MgZn3Te4 (I-42m) was studied in DFT (r2SCAN), where its shear modulus equals 21 GPa and its Young's modulus equals 55 GPa.
Rb2V3O8 (P4bm) was studied in r²SCAN+U with the gap of HSE06, with independent particles, where its film's extinction coefficient k at 248 nm equals 0.14 and its film's refractive index n at 248 nm equals 2.33.